We ran DFT-r2SCAN on Pt$_{9}$Cr$_{2}$Mg in No. 123 and found that its 3d orbital population per Cr atom (occupied states) is 4.9, its occupied Cr 3d band center relative to the Fermi level is -2.07 eV, its 5d orbital population per Pt atom (occupied states) is 9.0 and its occupied Pt 5d band center relative to the Fermi level is -3.56 eV. We ran DFT-r2SCAN on AlPd$_{4}$MgLi$_{2}$ in No. 166 and found that its 4d orbital population per Pd atom (occupied states) is 9.5, its occupied Pd 4d band center relative to the Fermi level is -3.41 eV, its 3p orbital population per Al atom (occupied states) is 2.3 and its occupied Al 3p band center relative to the Fermi level is -3.54 eV.